Calculated properties

CuGa(SO4)2 (space group No. 12), electrons
functional: HSE06 with spin–orbit coupling
maximum S²σ/τ at 900 K for abs(S) ≥ 100 μV/K: 17 ×10¹⁰ W/(m K² s)